Calculated properties

According to r²SCAN+rVV10, the band of the O-C stretch of CH2 bonded to C and O (mixed with the skeletal bend at CH2 bonded to C and O; rock of CH2 bonded to C and O; the lower in wavenumber of 2 such; one mode per cell) at the reacting site after the step O-HfCl3* + glycol → O-HfCl2(OCH2CH2OH)* + HCl (earlier: HfCl4 binds at O-H and loses Cl as HCl) on OH-terminated α-cristobalite SiO₂(101) with 4.9 single Si-OH groups per nm² (cell area 1.6 nm²) (remark: such values missed their lab check in r2SCAN+rVV10; the product may have lower forms) has a harmonic wavenumber of 1024 1/cm.